DFT results

| compound | case | functional | remark | intensity-weighted centroid of the harmonic frequencies [cm⁻¹] | ν_anh (Morse estimate) [cm⁻¹] | harmonic frequency of the deuterated isotopologue (D replacing H) [cm⁻¹] |
|---|---|---|---|---|---|---|
| (111) surface of MgO, hydroxylated with 13.1 bridging OH per nm² | band of the O-H stretch of OH bonded to three Mg (9 modes per cell) at the reacting site before the step O-H* + Hf(NMe2)4 → O-Hf(NMe2)3* + HNMe2, 0.9 nm² cell | r2SCAN+rVV10 | such values missed their lab check in r2SCAN+rVV10 | 3904 | 3716 | 2842 |